r2SCAN+rVV10 run on L1₂-ordered AgPt3 finished: elastic shear modulus = 69 GPa, Young's modulus = 189 GPa
r2SCAN+rVV10 run on Ba3O11Te4 in P-1, No. 2, (10-1) surface plane finished: specific surface energy = 0.50 J/m2
r²SCAN run on ScZr4N5 in I4/m, (001) surface finished: specific surface energy = 1.59 J/m2
r²SCAN run on tin telluride (Sn2Te5) in C2/m, No. 12 finished: theoretical density = 5.63 g/cm³, E_hull (compound itself excluded from the hull) = 60 meV/atom, cohesive energy (E_coh) = 2.65 eV per atom
the study of a defect (r2SCAN+rVV10, against HSE06's band edges) run on platinum sulfide (PtS2) in P-3m1, No. 164, interstitial Al atom finished: ΔHf of the defect at EF = E_VBM + Eg/2 in its most favorable growth limit = 3.69 eV, midgap interstitial formation energy E_form relative to the elemental phase = 0.99 eV
r2SCAN+rVV10 run on InSiSb in P-3m1 finished: B0 = 53 GPa
r²SCAN run on silver zinc indium oxide (AgZn2InO4) in I-42m, No. 121, (102) surface plane finished: specific surface energy = 0.97 J/m2
r2SCAN+rVV10 run on B4C16N16RhZn in C2/m, No. 12, (112) surface plane finished: specific surface energy = 0.26 J/m2
r²SCAN run on Ti in P4132, (100) surface finished: specific surface energy = 1.85 J/m2; vs measured: Ti (P63/mmc): mean surface energy 1.7 J/m²
r²SCAN run on LiCu4Au3 intermetallic in P4/mmm, No. 123, (112) surface plane finished: specific surface energy = 1.09 J/m2
r2SCAN+rVV10 run on ferroelectric LiO3Ta finished: theoretical density = 7.53 g/cm³, cohesive energy (E_coh) = 6.68 eV per atom; vs measured: density 7.454 g/cm³ (trigonal, 298 K, X-ray density)
HSE run on CsMg4P3 in P4/mmm finished: calculated minimum direct energy gap = 2.10 eV, bandgap calculated with spin–orbit coupling (SOC) = 2.02 eV
r²SCAN run on yttrium manganese silicide (Y2MnSi2) in C2/m, No. 12 finished: magnetization M = 0.00 μB per atom
r²SCAN run on Ba3V2O8 in R-3m finished: B0 = 79 GPa
r²SCAN run on scandium mercury nitride (Sc3HgN) in Pm-3m, No. 221, (210) surface plane finished: specific surface energy = 1.93 J/m2
r2SCAN+rVV10 run on HoInSn intermetallic in Cmcm, No. 63 finished: cell volume per atom = 25.1 Å3/atom